Calculated properties

a mean-field microkinetic model on RPBE//rev-vdW-DF2 (worse than guessing on published processes) gives Ru growth on Ru(0001) by thermal ALD, half-cycle A: Ru(Me-amd)2(CO)2, half-cycle B: H2O (doses: 10 Pa for 2 s then 100 Pa for 10 s, with 5 s purges, Me-amd: N,N'-dimethylacetamidinate) (remark: this model missed its lab check; the precursor already loosens a ligand as it lands; the model has no sink for the precursor's carbon, so any that stays limits growth; no growth of Ru, with solid C favoured; that may be false, as this functional puts deposition too far uphill) a net Ru growth per cycle (100 °C) of 0.00 atoms/nm² and a net Ru growth per cycle (200 °C) of 0.00 atoms/nm².